DFT results

## gas-phase dissociative ionization e⁻ + IrCp(CO)(PF3) → Ir(CO)(PF3) + Cp⁺ + 2 e⁻
B2GP-PLYP-D3(BJ)//ωB97X-D3(BJ) results
remark: not checked against measurements
reaction threshold energy from thermochemistry at 0 K: 12.79 eV

## gas-phase dissociative ionization e⁻ + GaMe(CF3) → GaMe + CF3⁺ + 2 e⁻
r2SCAN-D4//ωB97X-D3(BJ) results
remark: not checked against measurements
reaction threshold energy from thermochemistry at 0 K: 10.58 eV

## the gas-phase ion-pair formation e⁻ + TiH2Cl2 → TiH2Cl⁺ (rearranged) + Cl⁻ + e⁻
PBE0-D3(BJ)//ωB97X-D3(BJ) results
remark: not checked against measurements
reaction threshold energy from thermochemistry at 0 K: 8.16 eV

## dissociative electron capture by gaseous AlOBr to give AlBr⁻ and atomic oxygen
B2GP-PLYP-D3(BJ)//ωB97X-D3(BJ) results
remark: not checked against measurements
reaction threshold energy from thermochemistry at 0 K: 4.18 eV

## gas-phase dissociative electron attachment e⁻ + CuCp(CO) → CuCp⁻ + CO
PBE0-D3(BJ)//ωB97X-D3(BJ) results
remark: not checked against measurements; a structure keeps a stray imaginary mode
reaction threshold energy from thermochemistry at 0 K: 1.21 eV

## dissociative electron capture by gaseous CF2Br2 to give CFBr2⁻ and atomic fluorine
r2SCAN-D4//ωB97X-D3(BJ) results
remark: not checked against measurements
reaction threshold energy from thermochemistry at 0 K: 2.43 eV

## reaction Si2Cl6(g) + e⁻ → SiCl3⁺(g) + SiCl3⁻(g) + e⁻
r2SCAN-D4//ωB97X-D3(BJ) results
remark: not checked against measurements
reaction threshold energy from thermochemistry at 0 K: 8.29 eV

## gas-phase dissociative ionization e⁻ + InH2(NHtBu) → InH(NHtBu) + H⁺ + 2 e⁻
B2GP-PLYP-D3(BJ)//ωB97X-D3(BJ) results
remark: not checked against measurements
reaction threshold energy from thermochemistry at 0 K: 16.53 eV